DFT results

Compound, Symmetry, Case, Functional, Remark, Surface energy [J/m²]
perovskite SmScO3, -, "(100) surface plane, thickness t = 5.7 Å", PBEsol, -, 1.15
Mg4Pt2GaGe, P-6m2, "(11-20) surface plane, thickness t = 8.7 Å", PBEsol, -, 1.18
V3CoNi2, P4/mmm, "(110) surface, 5.3 Å film", r2SCAN, -, 2.90
Ba3Lu2O6, I4/mmm, "(101) surface, 12.6 Å film", HISS+SOC, doubtful: it includes the strain energy of another functional's geometry, 0.71
Mo2CoNiSi2, R3m, "(11-20) surface, 3.9 Å film", HSE12s, doubtful: it includes the strain energy of another functional's geometry, 2.13
ScAgZnAl, F-43m, "(110) surface plane, thickness t = 9.1 Å", rVV10, doubtful: it includes the strain energy of another functional's geometry, 1.21
Ti5Sb, Cmmm, "(010) surface plane, thickness t = 6.5 Å", r2SCAN, -, 2.26
CaZnP, C2/m, "(110) surface plane, thickness t = 7.4 Å", r2SCAN, -, 1.12
Ti3Nb2Ru5, P4/mmm, "(101) surface plane, thickness t = 6.0 Å", PET-OMat-S (machine-learned potential), -, 2.60
Au6Cu7, R-3m, "(10-11) surface plane, thickness t = 12.6 Å", MACE-MPA-0 (machine-learned potential), -, 0.96
Pd2AgSb, Fm-3m, "(110) surface plane, thickness t = 11.4 Å", AM05, doubtful: it includes the strain energy of another functional's geometry, 1.03
Mo2C, P-31m, "(10-10) surface plane, thickness t = 18.0 Å", optPBE-vdW, doubtful: it includes the strain energy of another functional's geometry, 3.09
YCo2Ga2, P4/nmm, "(100) surface, 6.0 Å film", HSE06, doubtful: it includes the strain energy of another functional's geometry, 1.74
BaZnSn2, Cmcm, "(001) surface plane, thickness t = 4.7 Å", PBEsol, -, 0.67
Ag3Cu, P-6m2, "(11-20) surface plane, thickness t = 4.2 Å", HSE06, doubtful: it includes the strain energy of another functional's geometry, 0.94
ScCuIn, P63/mmc, "(11-20) surface plane, thickness t = 9.0 Å", PBEsol, -, 1.48
AgAt, F-43m, "(110) surface plane, thickness t = 9.4 Å", WC, doubtful: it includes the strain energy of another functional's geometry, 0.11
Ni2GaP, P21/c, "(010) surface plane, thickness t = 8.4 Å", HSE06, doubtful: it includes the strain energy of another functional's geometry, 1.43
MgTi2Nb, P4/mmm, "(110) surface, 4.7 Å film", r²SCAN+SOC, -, 1.67
Ti4FePd3, P4/mmm, "(110) surface plane, thickness t = 6.0 Å", PET-OMat-S (machine-learned potential), -, 1.71
V4Cr2Mn3, P-3m1, "(0001) surface, 14.9 Å film", HSE06, doubtful: it includes the strain energy of another functional's geometry, 3.71
Bf-TiB, -, "(100) surface plane, thickness t = 6.5 Å", PET-MAD-S 1.6 (machine-learned potential), -, 3.68
NbMoCo4, P-3m1, "(10-10) surface plane, thickness t = 4.0 Å", PBEsol, -, 3.01
BaMgAsF, P4/nmm, "(100) surface, 13.1 Å film", PBEsol, -, 0.79